DFT results

Calculations on Zr4IrPtNi2Ge8 in Cm, No. 8 with MACE-MPA-0 (machine-learned potential) yield a bulk modulus of 97 GPa.
Calculations on a (001) film of intermetallic Mg5In2Sn2 (roughly 12 angstroms thick, using the ordered phase's crystallographic axes) with DFT-PBEsol yield an a-axis lattice constant of 4.486 Å, a b-axis lattice constant of 15.79 Å, an average distance from each atom to its closest neighbor of 3.044 Å and a z_max − z_min of the atomic positions of 10.76 Å.
Calculations on neutral Ir on the Al site (13-fold site) in intermetallic Ir2CoAl4 in R-3m, No. 166 (28-atom host supercell) with hybrid DFT (HSE06) yield an electronic density of states near the Fermi level (within about 0.4 eV) of 0.407 states/eV per atom.
Calculations on SrCu3Ge2 (strontium copper germanide) in P63/mmc, No. 194 with DFT-PBEsol yield an electronic density of states near the Fermi level (within about 0.4 eV) of 0.384 states/eV per atom.